{"compound": "InGaZnO₄ in the amorphous phase", "system": "O atom (bonded to 3 In and 1 Ga; 3.11 Å from the defect) at interstitial H (charge +1; as a hydroxyl; nearest metals In at 2.4 Å, In at 2.6 Å, Ga at 2.9 Å, In at 3.0 Å and Ga at 3.1 Å)", "method": "LAK on r2SCAN geometries", "remark": "such values missed their lab check; a learned potential made the glass", "quadrupole coupling C_Q of ¹⁷O [MHz]": 1.80}